First-principles data

Calculations on MgP2O6 [C2/c] with PBE0 yield an E<sub>form</sub> of -2.51 eV per atom.